Simulation summary

* product complex of the gas-phase abstraction Al(CH3CH(CH3)O)(CH3)2 + NH2 → Al(CH3CH(CH2)O)(CH3)2 + NH3, doublet: ωB97X-D3(BJ) C-H distance (bond that the reaction breaks) 2.47 Å, C-H Mayer bond order (bond that the reaction breaks) 0.08, N-H distance (bond that the reaction forms) 1.02 Å, N-H Mayer bond order (bond that the reaction forms) 0.94
* a-InGaZnO4 (low density, 4.75 g/cc), H atom (neighbours In at 1.79 Å (which has 4 O), In at 2.16 Å (5 O); nearest O at 2.80 and 2.82 Å) at an O vacancy holding one H (charge 0; as H on metal; the missing O was bonded to 2 In, 1 Ga and 1 Zn; nearest metals In at 1.9 Å, In at 2.5 Å, Zn at 2.6 Å, Ga at 2.9 Å and Zn at 3.4 Å): HSE06 on r2SCAN geometries (remark: a learned potential made the glass; it may ionize in a larger cell; this form is never the stable one in HSE06) net s spin on the atom (in its PAW sphere) 0.003 electrons
* the reaction SiN(C(CH3)(NCH3))(CH3)* → Me-amd* + Si* on Ni/Si-terminated NiSi(010) (axes b < a < c), Me-amd: N,N'-dimethylacetamidinate: rev-vdW-DF2 N-Si distance in the transition state (breaking bond) 2.15 Å, magnitude of the transition state's imaginary frequency (rigid slab) 38 cm-1, net Bader charge on the adsorbate in the transition state -0.30 e, zero-point correction to the forward barrier -0.04 eV
* cation-codoped polar orthorhombic HfO2 containing Ba (6.25% of cation sites) and Nb (12.5% of cation sites), stress-free, one quasi-random Hf26Nb4Ba2O64 cell: r2SCAN+rVV10 density 9.685 g/cm³, effective polar phonon frequency 286 cm-1
* TS3 for Si–N cleavage by HF in the SiCN cluster model SiF3-N(CH3)2 in aqueous solution, 3 further explicit waters, etchant at 1 mol/L, associative path; at this point: Si-O forms: ωB97M-V/SMD//B3LYP-D4 Si-N Wiberg bond order (bond to the leaving group) 0.47, intrinsic atomic orbital charge on the central Si 2.03 e, intrinsic atomic orbital charge on the leaving N -0.49 e, Si-O Wiberg bond order (forming bond) 0.06
* the gas-phase ligand exchange WH3Cl2 + SiH4 → WH4Cl + SiH3Cl: r2SCAN-D4//ωB97X-D3(BJ) (remark: not checked against measurements; strong spin-orbit coupling is left out) reaction enthalpy at 298 K 69.4 kJ/mol
* β-Si3N4, complex formed by Hf substituting for Si and a N-site vacancy, on the N site with 3 Si neighbours at a mean 1.73 Å, net spin 1 μB at charge 0 and 0 μB at charge -1: r2SCAN (remark: this method missed its lab check) transition level above valence band (0/-1) 2.39 eV, transition level below conduction band (0/-1) 2.60 eV
* SiHI3* → SiHI2* + I* on the Ni-terminated (100) surface of δ-Ni2Si (b < a < c setting) with 2.9 PF3/nm² preadsorbed, 1.05 nm² cell: optB88-vdW//rev-vdW-DF2 (remark: the same calculation in rev-vdW-DF2 missed its lab check on clean surfaces' barriers; the layer rearranges into a higher form than its reference, and a lower one may exist; an adsorbate has partly split; an adsorbed state may be short-lived) activation barrier from the adsorbed reactant 0.25 eV
* wurtzite GaN (space group P63mc), complex formed by Mn substituting for Ga and a N-site vacancy, net spin 5 μB at charge 0 and 4 μB at charge -1: DD-r2SCAN (remark: such values missed their lab check) vertical photoionization energy (electron release from charge -1) 1.13 eV, vertical emission energy if radiative (hole capture at charge -1) 2.56 eV
* a-InGaO (In:Ga = 1:5), O atom (bonded to 1 In and 2 Ga; 3.65 Å from the defect) at an O vacancy (charge +2; the missing O was bonded to 3 Ga; nearest metals Ga at 1.9 Å, Ga at 2.2 Å, Ga at 2.8 Å, Ga at 3.0 Å and Ga at 3.3 Å): r2SCAN (remark: not checked against measurements; a learned potential made the glass; includes a lasting rearrangement of the glass; without the cell's charged background, about 0.2 eV higher per unit of positive charge; with the core hole its sign may differ) initial-state O 1s binding-energy shift (relative to its element's mean in the defect-free film) -0.72 eV, initial-state O 1s binding-energy shift (relative to the same atom without the defect) -0.16 eV
* a-InZnO (In:Zn = 2:1), O atom (neighbours Zn at 1.94 Å (which has 4 O), Zn at 1.95 Å (4 O), Zn at 1.96 Å (4 O), Zn at 1.97 Å (4 O); 2.59 Å from the defect) at an O vacancy holding one H (charge +1; as H on metal; the missing O was bonded to 2 In and 2 Zn; nearest metals Zn at 2.2 Å, Zn at 2.3 Å, In at 2.3 Å, In at 2.6 Å and In at 3.0 Å): HSE06 on r2SCAN geometries (remark: such values missed their lab check; a learned potential made the glass) quadrupole coupling C_Q of ¹⁷O 0.61 MHz, field-gradient asymmetry η 0.76
* interfacial diffusion of Si along the Ti-terminated Al(111)–TiN(111) coincidence boundary, matched at 13:12 surface cells, rotated by 16.1°, TiN strained by -1.7% and -1.7%: PBEsol (remark: the same calculation in r2SCAN missed its lab check; an idealized interface) segregation energy from its most stable site in bulk Al (negative if bound) -0.50 eV
* 2H-WSe2 (space group P63/mmc), complex formed by Nb substituting for W and interstitial H, 2H polytype, at the measured lattice, charge 0, C2v symmetry, local vibrational mode: the 3rd highest of 4: PBEsol harmonic wavenumber 708 cm-1
* SiH3SiH2 on Si-terminated NiSi2(111) with 15.6 Ni atoms per nm² preadsorbed, 1.15 nm² cell: rev-vdW-DF2 (remark: this method missed its lab check on clean surfaces) formation energy (against SiH4(g) and H2(g)) -2.39 eV, change in adsorption energy from the clean surface (positive if weaker) -1.67 eV
* gas-phase oxygen transfer Ir(hfac)(CO)2 + N2O → IrO(hfac)(CO)2 + N2, hfac: hexafluoroacetylacetonate: transition-state theory with Eckart tunneling on ωB97M-V//ωB97X-D3(BJ) (remark: this method missed its lab check on rates; a far lower saddle may exist) log10 of the reaction probability per collision (100 °C, high-pressure limit) -29.3, log10 of the reaction probability per collision (200 °C, high-pressure limit) -23.9, log10 of the reaction probability per collision (300 °C, high-pressure limit) -20.4, log10 of the reaction probability per collision (400 °C, high-pressure limit) -18.0
* CH on CH3C/Ir(111) at a precoverage of 5.8 CH3C/nm², 1.03 nm² cell: rev-vdW-DF2 shortest bond from adsorbate C to surface Ir 2.00 Å, C-H bond length within the adsorbate 1.10 Å
* CH3COOH + Si(OH)3(N(SiH3)2) → Si(OH)3(OC(O)(CH3)) + SiH3(NHSiH3) (aqueous phase), undissociated molecules at 1 mol/L in pure water, no explicit solvent: ωB97M-V/SMD//B3LYP-D4 (remark: checked against only a few measurements) Gibbs energy of reaction at 25 °C -16.4 kJ/mol, electronic energy of reaction -9.9 kJ/mol
* TiB2 (space group P6/mmm), V_Ti–F complex, F next to 1 B: PBEsol on rescaled r2SCAN geometries (remark: not checked against measurements) binding energy of interstitial F to the vacancy (positive if they attract, without zero-point energy) 3.18 eV, binding energy of interstitial F to the vacancy (positive if they attract, with zero-point energy from r2SCAN) 3.21 eV
* transition state in the aqueous oxidation of the Ge-Si bond of Ge(SiH3)3-SiH3 (a cluster model of SiGe) by H2O2 with HCl, 3 further explicit waters, etchant at 1 mol/L, its parts already together, one-step oxidation; at this point: Ge-O forms, Si-O forms, Ge-Si breaks, O-O breaks and H transfer: ωB97M-V/SMD//B3LYP-D4 Ge-Si Wiberg bond order (bond to the leaving group) 0.76, intrinsic atomic orbital charge on the central Ge -0.26 e, intrinsic atomic orbital charge on the leaving Si 0.56 e, Ge-O Wiberg bond order (forming bond) 0.16
* reaction Al(N(CH3)2)3* → Al(N(CH3)2)2* + N(CH3)2* on Al-terminated θ-CuAl2(001) precovered with 6.6 I per nm², 1.83 nm² cell: r2SCAN+rVV10//rev-vdW-DF2 (remark: the same calculation in rev-vdW-DF2 missed its lab check on clean surfaces' barriers; the surface itself rearranges; only an estimate, as no saddle converged; it binds differently on the clean surface; further bonds break past the saddle) energy of the transition state less that on the clean surface, both relative to the gas 5.63 eV
* Ta in place of one Al atom in the top plane of the Al/Ru-terminated RuAl(110) surface: rev-vdW-DF2 (remark: this method missed its lab check on pure metals) substitution energy (Ta taken from solid Ta, Al returned to solid Al) 0.01 eV, segregation energy (from the like site 4.2 Å deep, negative if this site is favored) 0.47 eV
* CaF2 (space group Fm-3m), interstitial Pd: DD-RSH-CAM (remark: a lower state may be missing; this method missed its lab check on levels) emission width at 300 K (electron capture at charge +2) 0.95 eV
* gaseous InF(OH)2, name: fluorodihydroxoindium: binary-encounter-Bethe (BEB) theory on G0W0 levels//ωB97X-D3(BJ) (remark: not checked against measurements) total electron-impact ionization cross section at 100 eV 9.28 Å², total electron-impact ionization cross section at 200 eV 8.27 Å², total electron-impact ionization cross section at 500 eV 5.38 Å², total electron-impact ionization cross section at 1000 eV 3.41 Å²
* HfZrO4 (space group P21), Pt substituting for Hf, an ordered alloy: DD-RSH-CAM emission width at 300 K (hole capture at charge -1) 0.78 eV
* amorphous Al2O3 sandwiched between TaN(001) electrodes, Ta atom (bonded to 5 N at 2.18 to 2.72 Å and 1 Ta at 2.98 Å; 2.4 Å into the electrode from the electrode's outer plane) in a stack: r2SCAN ΔSCF (remark: atoms' shifts narrowly missed their lab check; one small model of the interface; the stack has a lower, rebuilt form) difference of the Ta 4f binding energy from that of gaseous TaF5 (the solid's counted from the Fermi level, and the gas's from the vacuum level) -12.48 eV, core-level Ta 4f binding-energy shift (relative to the mean line inside the electrode) -0.71 eV
* surface reaction RhCl(CO)2(ads) → RhCl(CO)(ads) + CO(ads) on Rh(211) at an initial CO coverage of 7.5 nm⁻², 1.07 nm² cell: rev-vdW-DF2 (remark: this method missed its lab check on clean surfaces' barriers; the saddle has no imaginary mode on a rigid slab; any barrier to entering the layer is left out; the saddle is mainly another motion than the bond's breaking) energy of the transition state relative to the gas-phase reactant -3.42 eV
* Pd2Si (space group P-62m), vacancy-mediated Sb diffusion, on Pd's site, paired with a vacancy of Pd: RPBE on r2SCAN geometries (remark: not checked against measurements; the host rearranges differently round the pair and the lone vacancy) solute-vacancy binding energy (positive if they attract) 0.37 eV
* α-quartz SiO2 (space group P3221), complex formed by C substituting for Si and interstitial Na, in its lowest form at each charge: HSE06 (remark: the supercell may bias an open shell's anisotropy; not checked against measurements) slope of the formation energy with tensile biaxial strain in the (001) plane (charge 0) -65 meV/%, slope of the formation energy with tensile strain under uniaxial stress along [100] (charge 0, minimum over orientations) -48 meV/%, slope of the formation energy with tensile strain under uniaxial stress along [100] (charge 0, maximum over orientations) -21 meV/%
* La2Si2O7 (amorphous), reaction La-O + CH3OH → La-OCH3 + H-O of one molecule with one La-O bond, at one 2.51 Å bond picked as typical, with the attacked La bonded to 7 O, and the leaving O to 1 Si and 2 La at angles of 97° and 136° to the bond, before the molecule comes: r2SCAN+rVV10 (remark: a learned potential made the glass) Bader charge of the attacked La 2.21 e, Bader charge of the leaving O -1.54 e
* pristine Ru(0001), ordered monolayer of the phosphonic acid C18H39O3P (R-PO(OH)2 → RPO3H* + ½ H2, R = octadecyl), 4.54 molecules per nm², 2 per cell: rev-vdW-DF2 (remark: not checked against measurements) reaction energy per molecule (from the uncoated surface and the gas, negative if favourable) -3.56 eV, reaction energy per area (from the uncoated surface and the gas, negative if favourable) -16.1 eV/nm², work function of the uncoated surface 5.34 eV
* diamond cubic Si, complex formed by a substitutional Au impurity and a substitutional Sn impurity, charge 0, spin 1/2, about Cs symmetry, nucleus: Si with 4 Si at 2.35 to 2.37 Å, 2.36 Å from the atom with the most spin, mean of 2 alike: HSE06 (remark: the isotropic part lacks core polarization) principal ²⁹Si hyperfine value (smallest in size) -8.87 MHz, principal ²⁹Si hyperfine value (middle in size) -9.99 MHz, principal ²⁹Si hyperfine value (largest in size) -21.4 MHz
* perovskite SrZrO3:Bi,Li (1 Bi_Sr + 1 Li_Sr per 8 f.u.), lowest arrangement found, stress-free, space group Pm: DD-PBE0 on r2SCAN+rVV10 geometries (remark: not checked against measurements) calculated band gap 5.48 eV